We ran rVV10 on Tl2ICl [Amm2, orthorhombic] ((001) biaxial strain, ε = +1%) and found that its unit-cell edge length a is 5.091 Å, its cell parameter along the b axis is 4.585 Å, its unit-cell edge length c is 12.46 Å, its crystallographic density D_x is 6.524 g/cm^3, its avg. NN distance r_NN is 3.154 Å and its minimum distance from Tl to its nearest neighbors is 2.993 Å.
We ran PET-OMAD-S (machine-learned potential) on Al3Ga2Sb2As3 [Cm] (-1% biaxial strain in the (001) plane) (remark: without LO-TO splitting) and found that its maximum zone-center phonon frequency (no LO-TO splitting) is 352 cm⁻¹.
When Hg5SSeTe3 [R3m, rhombohedral] (+2% uniaxial strain parallel to [0001]) is calculated with SOGGA, the strain energy is 2.202 meV/atom and the uniaxial stress (+ tensile, − compressive) is 1.156 GPa.
When NaGeP [P3m1, trigonal] is calculated with WC, the computed minimum direct band gap is 1.344 eV.
When RhCuF4 [Cmmm, orthorhombic] is calculated with HSE06+D3(BJ) (remark: doubtful), the max. atomic spin moment m_s is 0.797 Bohr magnetons.
In the lab, MgAl2O4 (spinel, Fd-3m) shows a thermal conductivity of 14.6 W/(m K) (300 K). When MgAl2O4 (magnesium aluminum oxide) [Imma, orthorhombic] is calculated with r²SCAN, the min. optical phonon freq. at Γ (imag. as negative) is 237.7 cm⁻¹, the directionally averaged lattice thermal conductivity κ_L at 300 K is 47.50 W m-1 K-1 and the isotropic average of the lattice thermal conductivity tensor at 300 K in the absence of isotopic disorder is 48.38 W m-1 K-1.
When CuNiTa [P-6m2, hexagonal] is calculated with GGA-PBEsol, the N(E) within ~0.2 eV of E_F is 0.668 states/eV per atom, the ⟨v_F⟩ is 4.497 10⁵ m/s, the polycrystalline shear modulus in the Voigt-Reuss-Hill approximation is 81.19 GPa, the modulus of elasticity (Hill average) is 216.6 GPa, the elastic stiffness c11 is 353.7 GPa and the elastic stiffness c12 is 184.2 GPa.
We ran r²SCAN on Al6Ga4TaZr [I-42m, tetragonal] and found that its crystallographic density D_x is 5.674 g/cm^3, its avg. NN distance r_NN is 2.618 Å, its unit-cell edge length a is 5.605 Å, its unit-cell edge length c is 13.28 Å, its mean nearest-neighbour (NN) distance of tantalum for a coordination number of 12 is 2.835 Å and its mean nearest-neighbour (NN) distance of zirconium for a coordination number of 12 is 2.842 Å.
We ran TM on GaAsS4 [I-4, tetragonal] and found that its CBM effective mass is 0.67 m₀.
We ran GGA-PBEsol on RuCu [Amm2] and found that its enthalpy of formation is 0.26 eV/atom.
When Li2HfBr6 [P-31m] is calculated with HSE06+D3, the min. optical phonon freq. at Γ (imag. as negative) is 61.02 cm⁻¹.
We ran r2SCAN+D4 on TlSrCsCl6 [P312, trigonal] (remark: without LO-TO splitting) and found that its maximum zone-center phonon frequency (no LO-TO splitting) is 243 cm⁻¹.
We ran r²SCAN on Cs3SeO4H [P-43m] and found that its static ε_r is 6.6.
When NbTa2Si6 [C222, orthorhombic] is calculated with r²SCAN, the mean atomic volume is 14.5 Å³ per atom.
When Zn3S2Se [P63mc, hexagonal] is calculated with r²SCAN (remark: without LO-TO splitting), the maximum zone-center phonon frequency (no LO-TO splitting) is 338 cm⁻¹.
We ran PET-OMat-S (machine-learned potential) on CaVNiSb2 [F222] and found that its ω_max(Γ) of the simulation cell is 268.8 cm⁻¹.
We ran GGA-PBEsol on TaLaBa2S6 [R-3, rhombohedral] and found that its min. optical phonon freq. at Γ (imag. as negative) is 48.10 cm⁻¹.
We ran HSE on Cd2Ge2AsP3 [C2] (+1% uniaxial strain along [100]) (remark: without LO-TO splitting) and found that its maximum zone-center phonon frequency (no LO-TO splitting) is 381 cm⁻¹.
We ran PET-OMAD-S (machine-learned potential) on SnPb3CGe3 [P3m1] (remark: without LO-TO splitting) and found that its maximum zone-center phonon frequency (no LO-TO splitting) is 429 cm⁻¹.
When NiCoIrTa [I-4m2, tetragonal] is calculated with DFT-LDA, the N(E) within ~0.2 eV of E_F is 1.240 states/eV per atom, the ⟨v_F⟩ is 2.447 10⁵ m/s, the spin polarization ratio near the Fermi energy is -31.83 % and the max. atomic spin moment m_s is 0.617 Bohr magnetons.
We ran r²SCAN on ZnBeGe2N4 [I-4, tetragonal] and found that its crystallographic density D_x is 5.591 g/cm^3, its avg. NN distance r_NN is 1.842 Å, its unit-cell edge length a is 4.352 Å, its unit-cell edge length c is 8.648 Å and its mean bond length between the N site and its 4 nearest neighbours is 1.883 Å.
When AlZn2Au3 [Cmmm, orthorhombic] is calculated with SG4, the mean atomic volume is 15.5 Å³ per atom.
When Lu3SeS2 [P-3m1, trigonal] is calculated with r²SCAN, the enthalpy of formation is -1.99 eV/atom.
When Mg3BeSeTeS2 [Cm, monoclinic] (+0.8% uniaxial strain parallel to [010]) is calculated with r²SCAN, the strain energy is 0.290 meV/atom and the uniaxial stress (+ tensile, − compressive) is 0.485 GPa.